Computed values

Task: estimate the LAK result for BaSrFeTaO6 (F-43m) (remark: not the ground state; doubtful: it includes the strain energy of another functional's geometry).
Answer: energy of mixing from Ba2FeTaO6 and Sr2FeTaO6 in the Fm-3m structure 7.128 meV/atom